DFT results

crystal & symmetry & system & theory & remark & result \\
\hline
TiNb2Si2C5 & P3m1 & - & HSEsol & - & lowest ω_opt(Γ) (< 0 if imaginary) 55.33 cm-1 \\
Rb4HgSb2 & R-3m & - & DFT (r2SCAN) & - & lowest ω_opt(Γ) (< 0 if imaginary) 21.82 cm-1; directionally averaged lattice thermal conductivity κ_L at 300 K 0.630 W/mK; phonon thermal conductivity perpendicular to the c-axis at 300 K 0.655 W/mK; c-axis component of the lattice thermal conductivity tensor at 300 K 0.580 W/mK; direction-averaged lattice contribution to the thermal conductivity at 300 K with every element isotopically pure 0.631 W/mK \\
Ti5W3 & P4/mmm & - & PET-OMAD-S (machine-learned potential) & - & lowest ω_opt(Γ) (< 0 if imaginary) 42.26 cm-1 \\
RbCaH2F & P4/mmm & - & CAM-B3LYP & - & lowest ω_opt(Γ) (< 0 if imaginary) 64.74 cm-1 \\
Y3Fe2Hg & P4/mmm & - & PET-OMat-S (machine-learned potential) & not the ground state & lowest ω_opt(Γ) (< 0 if imaginary) 46.38 cm-1 \\
Pt2AgGa & P4/mmm & - & PET-OMat-S (machine-learned potential) & - & lowest ω_opt(Γ) (< 0 if imaginary) 63.03 cm-1 \\
ordered Ge0.75Sn0.25Te & I-42m & keeping the Cd3SnTe4 lattice & DFT (r2SCAN) & - & lowest ω_opt(Γ) (< 0 if imaginary) -55.62 cm-1 \\
B19 WIr & Pmma & +1.6% (001) biaxial strain & DFT (r2SCAN) & - & lowest ω_opt(Γ) (< 0 if imaginary) 71.67 cm-1 \\
SrTa2O6 & C2/m & - & r2SCAN+D3(BJ) & - & lowest ω_opt(Γ) (< 0 if imaginary) 106.2 cm-1; relative permittivity ε_r (electronic contribution, averaged over directions) 3.629; n_avg (long-wavelength limit, mean over directions) 1.905 \\
Lu2Sn2O7 & C2/m & - & DFT (r2SCAN) & - & lowest ω_opt(Γ) (< 0 if imaginary) 62.56 cm-1; relative permittivity ε_r (electronic contribution, averaged over directions) 3.480; n_avg (long-wavelength limit, mean over directions) 1.865 \\
Mn2CoGe & F-43m & -1% biaxial strain in the (001) plane & PET-OMat-S (machine-learned potential) & - & lowest ω_opt(Γ) (< 0 if imaginary) 212.5 cm-1 \\
chalcopyrite MgSnP2 & - & +3.6% [110] uniaxial strain, lateral dimensions fixed & DFT-PBEsol & - & lowest ω_opt(Γ) (< 0 if imaginary) 85.05 cm-1 \\
Pb2CaMoO6 & C2/m & - & N12 & - & lowest ω_opt(Γ) (< 0 if imaginary) -38.12 cm-1 \\
Zr6Ti4AgAu & I4/mmm & - & hybrid DFT (HSE06) & - & lowest ω_opt(Γ) (< 0 if imaginary) 61.91 cm-1 \\
MoRh2 & Immm & - & DFT (r2SCAN) & - & lowest ω_opt(Γ) (< 0 if imaginary) 135.8 cm-1 \\
Ag2SbGaO4 & P-3m1 & - & MACE-MPA-0 (machine-learned potential) & - & lowest ω_opt(Γ) (< 0 if imaginary) 24.15 cm-1 \\
Ru3Pt2Ni & P4/mmm & - & DFT-PBEsol & - & lowest ω_opt(Γ) (< 0 if imaginary) 89.16 cm-1 \\
CuIn4AlSe8 & P-42m & - & DFT-PBEsol & - & lowest ω_opt(Γ) (< 0 if imaginary) 39.94 cm-1; directionally averaged lattice thermal conductivity κ_L at 300 K 2.749 W/mK; phonon thermal conductivity perpendicular to the c-axis at 300 K 2.842 W/mK; c-axis component of the lattice thermal conductivity tensor at 300 K 2.562 W/mK; direction-averaged lattice contribution to the thermal conductivity at 300 K with every element isotopically pure 2.771 W/mK \\
Al3BN2As2 & P3m1 & on the lattice of Al3BN2P2 & DFT-PBEsol & - & lowest ω_opt(Γ) (< 0 if imaginary) 42.81 cm-1 \\
WRu2Zn & Fm-3m & P = 2.5 GPa & vdW-DF3-opt1 & - & lowest ω_opt(Γ) (< 0 if imaginary) 139.0 cm-1 \\
LiIr2Ge2 & I4/mmm & - & DFT (r2SCAN) & - & lowest ω_opt(Γ) (< 0 if imaginary) 90.26 cm-1 \\
ZrS2 & R-3m & keeping the ZrSe2 lattice & r2SCAN+rVV10 & - & lowest ω_opt(Γ) (< 0 if imaginary) 144.8 cm-1 \\
PbSi3CGe3 & Pmm2 & +3.6% (100) biaxial strain & DFT (LDA) & - & lowest ω_opt(Γ) (< 0 if imaginary) 82.55 cm-1 \\
GeSbSe3 & R-3 & -0.5% uniaxial deformation along [1-100] & r2SCAN+D3(BJ) & - & lowest ω_opt(Γ) (< 0 if imaginary) 32.48 cm-1 \\